Computed values

Q: What does PBEsol give for Au1 Cu6 Ge1 (No. 187)?
A: The elastic constant C33 is 248.1 GPa, the elastic constant C44 is 41.49 GPa, the νH is 0.361, the longitudinal sound velocity vl (polycrystalline) is 4.562 km s⁻¹, the polycrystalline shear wave velocity is 2.127 km s⁻¹ and the θD from elastic constants is 306.9 K.

Q: What does rVV10 give for Pt3TeS2Se3 (P3m1)?
A: The elastic constant C33 is 36.66 GPa, the elastic constant C44 is 25.14 GPa and the νH is 0.260.

Q: What does PBEsol give for As1 Ga3 In3 P5 (No. 156)?
A: The elastic constant C33 is 145.2 GPa, the elastic constant C44 is 32.46 GPa, the νH is 0.275, the calculated Vickers hardness (empirical relation) is 5.663 GPa, the longitudinal sound velocity vl (polycrystalline) is 5.078 km s⁻¹ and the polycrystalline shear wave velocity is 2.829 km s⁻¹.

Q: What does HSE06 give for C4 Mo1 V4 (No. 87)?
A: The elastic constant C33 is 638.9 GPa, the elastic constant C44 is 168.3 GPa, the νH is 0.216, the longitudinal sound velocity vl (polycrystalline) is 8.795 km s⁻¹, the polycrystalline shear wave velocity is 5.293 km s⁻¹ and the θD from elastic constants is 814.9 K.

Q: What does HSE06 give for Al6 Ca1 Pd1 (No. 123)?
A: The elastic constant C33 is 110.9 GPa, the elastic constant C44 is 52.57 GPa, the νH is 0.291, the longitudinal sound velocity vl (polycrystalline) is 6.304 km s⁻¹, the polycrystalline shear wave velocity is 3.425 km s⁻¹ and the θD from elastic constants is 423.9 K.

Task: estimate the rVV10 result for Pt1 Se3 Te1 Zr1 (No. 156).
Answer: elastic constant C33 39.46 GPa, elastic constant C44 14.69 GPa and νH 0.255

Q: What does LDA give for Cd1 I6 Sr2 (No. 162)?
A: The elastic constant C33 is 18.84 GPa, the elastic constant C44 is 4.06 GPa, the max. Γ phonon freq. (computed cell) is 144.7 1/cm and the νH is 0.309.

Task: estimate the optB88-vdW result for As1 Br6 Cs1 Li2 (No. 148).
Answer: elastic constant C33 27.64 GPa, elastic constant C44 5.84 GPa, νH 0.300, longitudinal sound velocity vl (polycrystalline) 2.840 km s⁻¹, polycrystalline shear wave velocity 1.518 km s⁻¹ and θD from elastic constants 158.0 K

Task: estimate the r2SCAN result for Ca1 Cd2 Sn2 Sr1 (No. 156).
Answer: elastic constant C33 59.26 GPa, elastic constant C44 37.74 GPa, νH 0.211, longitudinal sound velocity vl (polycrystalline) 3.841 km s⁻¹, polycrystalline shear wave velocity 2.324 km s⁻¹ and θD from elastic constants 252.2 K

Task: estimate the LDA result for F4 K1 Y1 (No. 123).
Answer: elastic constant C33 118.6 GPa, elastic constant C44 29.58 GPa, νH 0.286, longitudinal sound velocity vl (polycrystalline) 5.783 km s⁻¹, polycrystalline shear wave velocity 3.168 km s⁻¹ and θD from elastic constants 435.6 K

Task: estimate the PBEsol result for Si1 Ti1 Zr1 (No. 139).
Answer: elastic constant C33 302.5 GPa, elastic constant C44 90.11 GPa, Drude plasma frequency for light polarized in the basal plane 3.963 eV, ρ0λ averaged over transport directions 11.14 10⁻¹⁶ Ω m², bulk resistivity × MFP, basal plane 11.20 10⁻¹⁶ Ω m² and ρλ along the c-axis 11.03 10⁻¹⁶ Ω m²

Task: estimate the PBEsol result for Bi2 Ca1 Cd1 K2 (No. 115).
Answer: elastic constant C33 32.73 GPa, elastic constant C44 8.82 GPa, νH 0.259, longitudinal sound velocity vl (polycrystalline) 2.694 km s⁻¹, polycrystalline shear wave velocity 1.537 km s⁻¹ and θD from elastic constants 155.0 K

Task: estimate the PBEsol result for Cu2 Ga2 Sc1 Y1 (No. 164).
Answer: elastic constant C33 145.5 GPa, elastic constant C44 52.43 GPa, orientationally averaged unscreened plasma frequency 4.072 eV, Drude plasma frequency for light polarized in the basal plane 4.069 eV, c-axis Drude plasma frequency 4.078 eV and ρ0λ averaged over transport directions 15.80 10⁻¹⁶ Ω m²

Q: What does PBEsol give for Cu2 Ni1 Sc3 (No. 123)?
A: The elastic constant C33 is 151.2 GPa, the elastic constant C44 is 51.38 GPa, the orientationally averaged unscreened plasma frequency is 5.152 eV, the Drude plasma frequency for light polarized in the basal plane is 5.456 eV, the c-axis Drude plasma frequency is 4.482 eV and the ρ0λ averaged over transport directions is 8.896 10⁻¹⁶ Ω m².

Q: What does GAM give for La2 P1 (No. 141)?
A: The elastic constant C33 is 50.05 GPa, the elastic constant C44 is 17.92 GPa, the νH is 0.248, the longitudinal sound velocity vl (polycrystalline) is 3.641 km s⁻¹, the polycrystalline shear wave velocity is 2.107 km s⁻¹ and the θD from elastic constants is 213.5 K.

Task: estimate the PBEsol result for Al1 I6 K2 Tl1 (No. 146).
Answer: elastic constant C33 11.59 GPa, elastic constant C44 7.00 GPa, νH 0.354, longitudinal sound velocity vl (polycrystalline) 2.109 km s⁻¹, polycrystalline shear wave velocity 1.004 km s⁻¹ and θD from elastic constants 97.49 K

Task: estimate the PBEsol result for MgHgTe2 (P3m1).
Answer: elastic constant C33 62.51 GPa, elastic constant C44 9.85 GPa, νH 0.359, longitudinal sound velocity vl (polycrystalline) 3.056 km s⁻¹, polycrystalline shear wave velocity 1.433 km s⁻¹ and θD from elastic constants 148.2 K

Task: estimate the HSE06 result for Cu3 Ta4 (No. 191).
Answer: elastic constant C33 376.6 GPa, elastic constant C44 67.66 GPa, νH 0.301, longitudinal sound velocity vl (polycrystalline) 4.667 km s⁻¹, polycrystalline shear wave velocity 2.490 km s⁻¹ and θD from elastic constants 333.4 K

Q: What does PBEsol give for Ti4ZrN4 (I4/m)?
A: The elastic constant C33 is 478.2 GPa, the elastic constant C44 is 129.4 GPa, the νH is 0.252, the longitudinal sound velocity vl (polycrystalline) is 8.731 km s⁻¹, the polycrystalline shear wave velocity is 5.025 km s⁻¹ and the θD from elastic constants is 750.7 K.

Q: What does PBEsol give for Ta4Pt (R-3m)?
A: The elastic constant C33 is 364.1 GPa, the elastic constant C44 is 66.94 GPa, the νH is 0.369, the longitudinal sound velocity vl (polycrystalline) is 4.202 km s⁻¹, the polycrystalline shear wave velocity is 1.915 km s⁻¹ and the θD from elastic constants is 249.9 K.

Task: estimate the PBEsol result for Al1 Ni6 Zr1 (No. 123).
Answer: elastic constant C33 264.5 GPa, elastic constant C44 126.5 GPa, νH 0.304, longitudinal sound velocity vl (polycrystalline) 6.174 km s⁻¹, polycrystalline shear wave velocity 3.275 km s⁻¹ and θD from elastic constants 479.3 K

Q: What does PBEsol give for Mg1 Sc4 Zn3 (No. 166)?
A: The elastic constant C33 is 163.6 GPa, the elastic constant C44 is 33.94 GPa, the νH is 0.263, the longitudinal sound velocity vl (polycrystalline) is 5.416 km s⁻¹, the polycrystalline shear wave velocity is 3.073 km s⁻¹ and the θD from elastic constants is 381.6 K.

Q: What does PBEsol give for C4 Ti2 W1 Zr1 (No. 160)?
A: The elastic constant C33 is 516.1 GPa, the elastic constant C44 is 216.6 GPa, the νH is 0.215, the longitudinal sound velocity vl (polycrystalline) is 8.237 km s⁻¹, the polycrystalline shear wave velocity is 4.965 km s⁻¹ and the θD from elastic constants is 743.4 K.

Q: What does PBEsol give for MgTa2C (P63/mmc)?
A: The elastic constant C33 is 235.1 GPa, the elastic constant C44 is 91.01 GPa, the νH is 0.247, the longitudinal sound velocity vl (polycrystalline) is 5.046 km s⁻¹, the polycrystalline shear wave velocity is 2.925 km s⁻¹ and the θD from elastic constants is 388.2 K.

Q: What does HSE06 give for Ga3 Hf2 W1 (No. 166)?
A: The elastic constant C33 is 286.5 GPa, the elastic constant C44 is 116.1 GPa, the νH is 0.249, the longitudinal sound velocity vl (polycrystalline) is 4.849 km s⁻¹, the polycrystalline shear wave velocity is 2.803 km s⁻¹ and the θD from elastic constants is 359.1 K.

Task: estimate the PBEsol result for C2 Sc4 Se1 Sn1 (No. 187).
Answer: elastic constant C33 211.9 GPa, elastic constant C44 70.70 GPa, νH 0.220, longitudinal sound velocity vl (polycrystalline) 6.476 km s⁻¹, polycrystalline shear wave velocity 3.881 km s⁻¹ and θD from elastic constants 498.1 K

Q: What does PBEsol give for Sr2LaAgF8 (I4/mmm)?
A: The elastic constant C33 is 125.0 GPa, the elastic constant C44 is 25.57 GPa, the νH is 0.338, the longitudinal sound velocity vl (polycrystalline) is 4.633 km s⁻¹, the polycrystalline shear wave velocity is 2.294 km s⁻¹ and the θD from elastic constants is 305.4 K.

Task: estimate the PBEsol result for As3 Ga5 P2 (No. 119).
Answer: elastic constant C33 119.2 GPa, elastic constant C44 59.59 GPa, νH 0.242, calculated Vickers hardness (empirical relation) 7.129 GPa, longitudinal sound velocity vl (polycrystalline) 5.327 km s⁻¹ and polycrystalline shear wave velocity 3.109 km s⁻¹